First-principles data

Formula  Symmetry  Theory  Result
Cd₂O₃Rb₂  P2₁/c  DFT-r2SCAN  avg. Bader charge (Rb) 0.81 e; avg. Bader charge (Cd) 1.13 e; avg. Bader charge (O) -1.29 e
NbO₆SnTa  P-31c  DFT-r2SCAN  avg. Bader charge (Sn) 1.63 e; avg. Bader charge (Ta) 2.99 e; avg. Bader charge (Nb) 2.85 e; avg. Bader charge (O) -1.24 e
Ta3Fe5B2  P4/mbm  DFT-r2SCAN  avg. Bader charge (Ta) 1.20 e; avg. Bader charge (Fe) -0.42 e; avg. Bader charge (B) -0.75 e
Ni₂PdPt  Pmmm  DFT-r2SCAN  avg. Bader charge (Ni) 0.35 e; avg. Bader charge (Pd) -0.22 e; avg. Bader charge (Pt) -0.48 e
CS₅Ta₄  C2/m  DFT-r2SCAN  avg. Bader charge (Ta) 1.82 e; avg. Bader charge (C) -2.13 e; avg. Bader charge (S) -1.03 e
orthorhombic La4310  Cmce  r2SCAN+U  avg. Bader charge (La) 2.13 e; avg. Bader charge (Ni) 1.39 e; avg. Bader charge (O) -1.27 e
Cu₅Si (pentacopper silicide)  Cm  DFT-r2SCAN  avg. Bader charge (Cu) -0.01 e; avg. Bader charge (Si) 0.06 e
Ag₄La₃Mg  P4/mmm  DFT-r2SCAN  avg. Bader charge (La) 1.30 e; avg. Bader charge (Mg) 1.35 e; avg. Bader charge (Ag) -1.31 e
BrF₂K  R-3m  DFT-r2SCAN  avg. Bader charge (K) 0.91 e; avg. Bader charge (Br) 0.41 e; avg. Bader charge (F) -0.66 e
CuRbS₃Sc  Cmcm  DFT-r2SCAN  avg. Bader charge (Rb) 0.83 e; avg. Bader charge (Cu) 0.58 e; avg. Bader charge (Sc) 1.86 e; avg. Bader charge (S) -1.09 e
AgBa₂CuSb₂  P-6m2  r2SCAN+rVV10  avg. Bader charge (Ba) 1.32 e; avg. Bader charge (Cu) -0.18 e; avg. Bader charge (Ag) -0.37 e; avg. Bader charge (Sb) -1.04 e
Au₂La₆NO  P2₁/c  r2SCAN+rVV10  avg. Bader charge (La) 1.29 e; avg. Bader charge (Au) -2.22 e; avg. Bader charge (O) -1.46 e; avg. Bader charge (N) -1.83 e
C₆H₆NO₆P  P2₁  r2SCAN+rVV10  avg. Bader charge (C) 0.13 e; avg. Bader charge (H) 0.31 e; avg. Bader charge (P) 3.88 e; avg. Bader charge (O) -1.14 e; avg. Bader charge (N) 0.37 e
ordered W₀.₅Mo₀.₅S₂  P-3m1  r2SCAN+rVV10  avg. Bader charge (W) 1.45 e; avg. Bader charge (Mo) 1.31 e; avg. Bader charge (S) -0.69 e
GeRb₂Se₃  C2/m  r2SCAN+rVV10  avg. Bader charge (Rb) 0.82 e; avg. Bader charge (Ge) 1.04 e; avg. Bader charge (Se) -0.89 e
BiNSbSc₄  Cmcm  DFT-r2SCAN  avg. Bader charge (Sc) 1.47 e; avg. Bader charge (Bi) -1.86 e; avg. Bader charge (Sb) -2.00 e; avg. Bader charge (N) -2.02 e